Simulation summary

triclinic vanadium oxide V2O5 [P-1, triclinic], (100) plane strained biaxially by +2% / PET-MAD-S 1.6+D3(BJ) (machine-learned potential) / ΔE vs. the undeformed cell: 7.788 meV atom⁻¹ / average in-plane normal stress (+ tensile, − compressive): 4.835 GPa
hexagonal GeAl2SiO6 [P-6m2, hexagonal], at 3 GPa / r2SCAN / calculated E_gap: 0.00 eV